{"compound": "Sc_Ni in δ-Ni2Si(100) (Ni-terminated, 0.7 Å below the surface)", "system": "lattice constants ordered b < a < c, scandium displaced from the site upon relaxation", "method": "RPBE on rescaled rev-vdW-DF2 geometries", "remark": "the same calculation in rev-vdW-DF2 missed its lab check on pure metals; run without spin, though it may be magnetic; reference state: a whole plane shifted sideways, so it may depend on the slab's size", "E_seg (vs. equivalent site 3.8 Å deep, negative when this site is preferred) [eV]": -0.90}
{"compound": "SiC", "space_group": "F-43m", "system": "interstitial Cu at the intrinsic stacking fault on (111), charge +1", "method": "PBEsol on rescaled r²SCAN geometries (VASP)", "remark": "not checked against measurements; uncertain by about 0.01 eV from the potential step across the fault", "minimum segregation energy over sites in the planar fault, for the side of the polar fault on which the defect has the lower energy, negative if bound to the fault [eV]": 0.366, "minimum segregation energy over sites near the planar fault, for the side of the polar fault on which the defect has the lower energy, negative if bound to the fault [eV]": 0.021}
{"compound": "Pt", "space_group": "Fm-3m, no. 225", "system": "substitutional Be on the Pt site at the (111) intrinsic stacking fault", "method": "RPBE on r²SCAN geometries", "remark": "not checked against measurements; a lower structure may be missing", "segregation energy at the site closest to the fault plane (negative = bound) [eV]": 0.064, "minimum segregation energy among sites near the fault, negative if attractive [eV]": -0.028}
{"compound": "Os", "space_group": "P6_3/mmc, no. 194", "system": "Be substituting for Os at the I2 intrinsic stacking fault on (0001)", "method": "RPBE on r²SCAN geometries", "remark": "not checked against measurements; the reference site may not be converged", "segregation energy at the site closest to the fault plane (negative = bound) [eV]": -0.266}
{"compound": "one Mo atom replacing one Al atom 2.9 Å under the Al-terminated (100) face of NiAl", "method": "BEEF-vdW on rescaled rev-vdW-DF2 geometries", "remark": "the same calculation in rev-vdW-DF2 missed its lab check on pure metals", "E_seg (vs. equivalent site 5.7 Å deep, negative when this site is preferred) [eV]": -0.23}
{"compound": "Ti", "space_group": "P63/mmc", "system": "Zn on Ti's site at the top of the slip by 1/3[-12-10] on (10-10)", "method": "PBEsol on r²SCAN geometries", "remark": "not checked against measurements", "segregation energy at the site closest to the fault plane (negative = bound) [eV]": 0.255, "minimum segregation energy among sites near the fault, negative if attractive [eV]": -0.098}
{"compound": "Ge", "space_group": "Fd-3m", "system": "N on Ge's site at the coherent twin boundary on (111), charge 0, with its carrier, as in a heavily doped crystal", "method": "PBEsol on rescaled r²SCAN geometries (VASP)", "remark": "not checked against measurements", "segregation energy at the site closest to the fault plane (negative = bound) [eV]": -0.031, "minimum segregation energy among sites near the fault, negative if attractive [eV]": -0.055}
{"compound": "single cobalt atom in place of N in the top plane of the TiN (100) surface", "system": "optimized geometry has Co off its nominal site", "method": "BEEF-vdW on rescaled rev-vdW-DF2 geometries", "remark": "the same calculation in rev-vdW-DF2 missed its lab check on pure metals; a lower state may have been missed; reference state: a lower magnetic state may have been missed", "E_seg (vs. equivalent site 4.3 Å deep, negative when this site is preferred) [eV]": -1.68}
{"compound": "substitutional As on the Ta site 0.6 Å below the N-terminated ε-TaN(10-11) surface", "system": "optimized geometry has As off its nominal site", "method": "RPBE on rescaled rev-vdW-DF2 geometries", "remark": "the same calculation in rev-vdW-DF2 missed its lab check on pure metals; metastable, as the impurity lies lower away from the site; reference state: metastable, as a structure with a displaced host atom lies lower", "E_seg (vs. equivalent site 3.7 Å deep, negative when this site is preferred) [eV]": -4.12}
{"compound": "substitutional Ni at a site 1.4 Å below the Mo(100) surface", "method": "r²SCAN+rVV10 on rescaled rev-vdW-DF2 geometries", "remark": "the same calculation in rev-vdW-DF2 missed its lab check on pure metals; reference state: run without spin, though it may be magnetic", "E_seg (vs. equivalent site 4.6 Å deep, negative when this site is preferred) [eV]": -0.39}
{"compound": "HfN", "space_group": "Fm-3m, no. 225", "system": "Nb substituting for Hf at the cation-centred (111) coherent twin boundary", "method": "DFT-r2SCAN", "remark": "not checked against measurements; the reference site may not be converged", "segregation energy at the site closest to the fault plane (negative = bound) [eV]": 0.120, "change in fault energy per 1% of sites, estimated for a dilute random solid solution [mJ/m²]": 6.4}
{"compound": "Ta", "space_group": "Im-3m, no. 229", "system": "V replacing Ta at the peak of the γ-surface path for a 1/2[1-11] displacement on (110)", "method": "RPBE on r²SCAN geometries", "remark": "not checked against measurements; this method finds another magnetic state", "segregation energy at the site closest to the fault plane (negative = bound) [eV]": -0.039, "segregation energy E_seg on the site near the fault with the lowest r2SCAN energy, which this method does not place lowest, negative when bound [eV]": -0.008}
{"compound": "Al3Sc", "space_group": "Pm-3m", "system": "Ru on Sc's site at the coherent twin boundary on (111), a mirror twin", "method": "r²SCAN (VASP)", "remark": "not checked against measurements; the reference site may not be converged; a lower structure may be missing", "segregation energy at the site closest to the fault plane (negative = bound) [eV]": -0.068, "minimum segregation energy among sites near the fault, negative if attractive [eV]": -0.246, "change in the fault energy per 1% of sites (of the Sc sites, estimated for a dilute random solution) [mJ/m²]": -2.4}
{"compound": "Ru", "space_group": "P63/mmc", "system": "interstitial O at the coherent twin boundary on (10-11)", "method": "PBEsol on r²SCAN geometries", "remark": "not checked against measurements", "segregation energy at the lowest-energy site in the fault (negative = bound) [eV]": -0.835}
{"compound": "BP", "space_group": "F-43m, no. 216", "system": "Na in an interstitial site at the coherent twin boundary with (111) twin plane, twinned by rotation, not reflection, net charge +1", "method": "PBEsol on rescaled r²SCAN geometries (VASP)", "remark": "not checked against measurements; uncertain by about 0.005 eV from the potential step across the fault", "minimum segregation energy over sites in the planar fault, for the side of the polar fault on which the defect has the lower energy, negative if bound to the fault [eV]": -0.969}